Compound; Symmetry; Theory; Result
ordered CaIn0.75Ga0.25; No. 123; DFT-r2SCAN; "mean Bader effective charge QB of Ca 1.31 e; mean Bader effective charge QB of In -1.28 e; mean Bader effective charge QB of Ga -1.38 e"
GdPb3; No. 221; DFT-r2SCAN; magnetic moment per atom 0.00 μB/atom
Fr2RbRuF6; No. 225; DFT-r2SCAN; μ_0M_s 0.057 T
SrPt2Al2; No. 129; DFT-r2SCAN; "average volume of strontium atoms by Bader partitioning 17.6 Å3; average volume of platinum atoms by Bader partitioning 32.7 Å3; average volume of aluminum atoms by Bader partitioning 7.9 Å3"